Al2CS (R3m) by PBEsol => atomic volume 15 Å³ per atom
KBaMnO3 (Cmce) by PBE+U => atomic volume 19 Å³ per atom